Calculated properties

| crystal | space group | case | functional | remark | substitution energy [eV] |
|---|---|---|---|---|---|
| tetragonal WGeSi | No. 107 | aluminum dopant on a silicon site, 1 in 9 | DFT-PBE | doubtful: it includes the strain energy of another functional's geometry | -0.14 |
| hexagonal ordered Ta₀.₂₅Nb₀.₇₅C | No. 187 | hafnium dopant on a niobium site (site 2 of 2), 1 in 12 | DFT-PBE | doubtful: it includes the strain energy of another functional's geometry | -0.46 |